Computed values

Task: estimate the HSE06 hybrid DFT result for O at an interstitial site near the interface between (001)-oriented bixbyite In2O3 and an amorphous Al2O3 overlayer (0.4 Å into the amorphous Al2O3 from interface 2, bonded to 2 Al + 1 In at charge +2, bonded to 4 Al at charge -2) (remark: one site in one model; the defect moves or rebonds away from this site; its depth differs with its charge; this method missed its lab check).
Answer: ε(+1/0) relative to the valence band maximum of bixbyite In2O3 1.06 eV, transition level below conduction band of bixbyite In2O3 (+1/0) 1.54 eV, trap energy E_T − E_V for the +1/0 transition, with respect to the a-Al2O3 valence band 0.67 eV, (+1/0) charge transition level below the CBM of amorphous Al2O3 4.77 eV, ε(0/-2) relative to the valence band maximum of bixbyite In2O3 2.44 eV and transition level below conduction band of bixbyite In2O3 (0/-2) 0.16 eV